{"formula": "an O vacancy near the interface of Al2O3 on As-terminated GaAs(001)", "case": "4.0 Å into the amorphous Al2O3 from interface 1, the upper As-terminated (001) face of GaAs against Al2O3, at a site bonded to 3 Al", "xc": "DFT-r2SCAN", "remark": "one site in one model; shallow levels aren't counted", "stable charge across the gap of GaAs [e]": 0.00}